DFT results

[GLLB-SC] C18H12N2O2 [C2]: theoretical E_g^dir = 4.117 eV
[PBEsol] indium gallium sulfide (InGaS₃) [P6₁, hexagonal], (0001) in-plane biaxial strain of -1%: electron effective mass m* = 0.21 m_0
[r²SCAN] Mn-Fe-Pt-Ni compound Mn₂FePtNi₂ [P3m1, trigonal]: length of lattice vector a = 4.152 Å, unit-cell parameter c = 5.171 Å, crystal density = 10.28 g/cm3, mean nearest-neighbour distance = 2.498 Å
[HSE06+D3] C13H12Cl2N2OZn [P-1], at 2 GPa: longest O–neighbour distance in the first coordination sphere = 1.424 Å, volumetric strain = -11.54 %
[rev-vdW-DF2] MgCu2F12 [P-4m2], at 1 GPa (remark: doubtful: the gap is so narrow that the bands may be inverted): electron effective mass m* = 0.68 m_0
[r2SCAN+D3(BJ)] strontium platinum chloride (SrPtCl₆) [R-3m, rhombohedral] (remark: doubtful): length of lattice vector a = 9.689 Å
[r²SCAN] Sn₃SeTe₂ [C2/c, monoclinic], (001) in-plane biaxial strain of -2.4%: energy difference ΔE with respect to the unstrained lattice = 7.246 meV per atom, average in-plane stress (tensile positive) = -1.603 GPa
[HSE06] HgCoC4N4Se4 [I-4]: net magnetization = 0.21 Bohr magnetons per atom
[MACE-MPA-0 (machine-learned potential)] V-Ni-Rh compound V₂NiRh [Cmcm, orthorhombic], [100] axis strained uniaxially by +2%: mean atomic volume = 13.0 Å^3/atom
[r2SCAN+D3(BJ)] As₅P₃ [P1, triclinic], P1 configuration, 58% heteroatomic pairs: E − E(P1 order, 75% unlike pairs) = -9.401 meV per atom
[PBEsol] magnesium cadmium scandium nitride (MgCdScN) [R3m, rhombohedral]: E_form = -0.20 eV per atom
[PBEsol] silver zinc gallium sulfide (AgZnGaS₃) [Cm, monoclinic], (001) in-plane biaxial strain of +1%: theoretical E_g^dir = 0.727 eV
[LDA] Y-Zn-Ga compound Y₃ZnGa₂ [I4/mmm, tetragonal], I4/mmm configuration, 67% heteroatomic pairs (remark: doubtful: it includes the strain energy of another functional's geometry): E_form = -0.57 eV per atom
[PET-OMAD-S (machine-learned potential)] Hf-Mo-Nb compound HfMoNb [I4mm, tetragonal] (remark: doubtful: the cell is unstable against strain in DFT): polycrystalline shear modulus in the Voigt-Reuss-Hill approximation = 35.98 GPa, Hill-averaged Young's modulus = 99.39 GPa, VRH Poisson's ratio = 0.381, polycrystalline longitudinal elastic wave velocity v_l = 4.053 km/s, speed of sound (shear waves, polycrystal) = 1.776 km/s, Debye characteristic temperature from elastic data = 228.5 K
[rev-vdW-DF2] magnesium indium nitride (MgInN) [P4/nmm, tetragonal]: density of states within about 0.2 eV of the Fermi energy = 0.589 states/eV per atom
[EV93] Mn-Fe-Co compound Mn₃Fe₂Co₂ [Cm, monoclinic]: density of states within about 0.2 eV of the Fermi energy = 1.321 states/eV per atom, electron spin polarization in an energy window around E_F = 11.71 %, maximum local spin moment = 2.341 μ_B
[PBEsol] Cu2CaGeTe4 [Ama2]: crystal density = 5.891 g/cm3, mean nearest-neighbour distance = 2.622 Å, length of lattice vector a = 10.44 Å, b-axis lattice constant = 8.237 Å, unit-cell parameter c = 9.842 Å
[r²SCAN] Ru-Ni-Cu compound RuNi₅Cu₂ [P-6m2, hexagonal], 2.5 GPa: density of states within about 0.2 eV of the Fermi energy = 1.192 states/eV per atom, electron spin polarization in an energy window around E_F = -63.64 %, maximum local spin moment = 0.779 μ_B
[RPA@r2SCAN] CO2 [Fm-3m]: E_form = 2.41 eV per atom
[mBEEF] Au6Al [R-3], at 20 GPa: density of states within about 0.2 eV of the Fermi energy = 0.278 states/eV per atom
[r²SCAN] ordered Cd₂Se₀.₅S₀.₅Po [Ama2, orthorhombic] (remark: doubtful: the gap is so narrow that the bands may be crossed or inverted): theoretical band-gap energy = 0.14 eV
[r²SCAN] Sn₃Pb₄SeTe₆ [C2/m, monoclinic]: mean atomic volume = 33.1 Å^3/atom
[PBEsol] Sr-Pd-Zn-Al compound SrPd₂ZnAl [I-4m2, tetragonal]: B_0 = 81 GPa
[r²SCAN] Ta-Ru-Fe-In compound TaRuFeIn [F-43m, cubic]: polycrystalline longitudinal elastic wave velocity v_l = 5.565 km/s, speed of sound (shear waves, polycrystal) = 3.091 km/s, Debye characteristic temperature from elastic data = 415.2 K
[PBEsol] ordered CdSn₀.₅Ge₀.₅As₂ [Ama2, orthorhombic]: density of states within about 0.4 eV of the Fermi energy = 0.212 states/eV per atom, E − E(I-42m ordering) = 25.76 meV per atom
[r2SCAN+rVV10] GeH3BCl5PSn [P21/m], at 1 GPa (remark: doubtful): hole conductivity effective mass (directional harmonic mean) = 2.254 m_0
[LDA] ScCr4C4 [I4/m], at 6 GPa: density of states within about 0.2 eV of the Fermi energy = 0.775 states/eV per atom
[r²SCAN] gold silver phosphide (Au₂Ag₆P) [Immm, orthorhombic]: crystal density = 11.51 g/cm3, mean nearest-neighbour distance = 2.845 Å, length of lattice vector a = 2.845 Å, b-axis lattice constant = 8.636 Å, unit-cell parameter c = 12.60 Å, P-site bond length averaged over the 12 nearest neighbours = 2.888 Å
[PBEsol] hafnium boride (Hf₂B₃) [Cmcm, orthorhombic] (remark: doubtful: two programs disagree under PBEsol): absorption index k at 589 nm = 2.479, absorption index k at 193 nm = 1.955
[N12] β-tungsten monoboride, (001) in-plane biaxial strain of +2.4%: density of states within about 0.2 eV of the Fermi energy = 0.450 states/eV per atom, average electron speed at the Fermi level = 6.215 10⁵ m/s, energy difference ΔE with respect to the unstrained lattice = 19.26 meV per atom, average in-plane stress (tensile positive) = 12.15 GPa
[PBEsol+D3] Cd4SSeTe2 [Fmm2]: theoretical band-gap energy = 0.39 eV
[r²SCAN] Cr2Os [Fd-3m]: theoretical band-gap energy = 0.00 eV